{"formula": "chalcopyrite magnesium silicon arsenide(110)", "case": "outermost layer As, subsurface MgSi, from the bulk band edges", "xc": "HSE06", "EA [eV]": 3.7}
{"formula": "monoclinic C₁₂H₈N₄S₄Zn(100)", "sg": "C2/c", "case": "outermost layer S, subsurface CH, from the bulk band edges", "xc": "HSE06", "EA [eV]": 3.3}